formula; space group; case; functional; result
Cu7Ga; Fm-3m, No. 225; at the lattice parameters of Cu7Si; HSE06 hybrid DFT; theoretical electronic band gap 0.00 eV
K2PbSeSO8; R3m; -; MACE-MPA-0 (machine-learned potential); E_form -1.61 eV atom⁻¹